First-principles data

DFT (PBEsol) run on Ce₂SnPbO₆ in R3 finished: lattice parameter a = 6.179 angstrom, unit-cell parameter c = 14.81 angstrom, ρ = 7.142 g/cm3, mean nearest-neighbour (NN) spacing = 2.237 angstrom